First-principles data

[DFT-PBEsol] V5Ag [Cmmm]: bulk modulus K = 184 GPa
[WC] antifluorite dicalcium silicide: calculated smallest valence-to-conduction band gap at the same k-point = 0.805 eV [experimental value: Ca2Si (Pnma): band gap 0.9 eV (298 K, from conductivity slope or optical absorption edge, not stated which)]
[DFT-PBEsol] TiFe4Au [F-43m] (remark: doubtful; without LO-TO splitting): highest Γ-point phonon frequency = 368 cm-1
[PET-MAD-S 1.6 (machine-learned potential)] CdHg₃Te₄ [Amm2, #38], [001], [100] shear strain component = +5.4%: strain energy = 6.134 meV atom⁻¹, shear stress τ = 1.053 GPa
[DFT-PBEsol] Ca₃Pt₄Zn [I4/mmm, #139]: lowest q = 0 optical phonon frequency ν_opt (minus sign if imaginary) = 58.42 cm-1
[DFT-PBEsol] InB₃P₂As₂ [Cm, #8]: average of the 4 shortest interatomic distances from the B site = 2.079 Å
[RS-DDH+SOC] RbCl₂ [I4/mmm, #139]: calculated energy band gap = 4.77 eV
[N12] CsYSe2 [R3m]: average electron effective mass = 0.54 m0